The (201) surface of Si2N3H (Cmc21) was studied in DFT-r2SCAN, where its surface energy γ equals 2.21 J m⁻². zinc fluorotitanate (ZnTiF6) (Fm-3m, no. 225) was studied in the RPA on the bulk modulus (on r2SCAN's orbitals), where its B0 (RPA) equals 92.9 GPa. Within DFT-r2SCAN, a (0 1 2)-oriented surface of RuTi3 (Immm, no. 71) is found to have a surface energy γ of 2.34 J m⁻². Within r2SCAN+rVV10, quasi-harmonic to first order, AlCuTeSe (Cc, no. 9) is found to have a mean linear thermal expansion coefficient at 300 K from r2SCAN of 8.3 ppm/°C, an average linear thermal expansion coefficient from 300 to 1000 K calculated with r2SCAN of 8.9 ppm/°C, a thermodynamic Gruneisen parameter γth at T = 300 K from the r2SCAN meta-GGA of 1.01 and an isochoric temperature derivative of pressure at 300 K from r2SCAN of 1.62 MPa/K.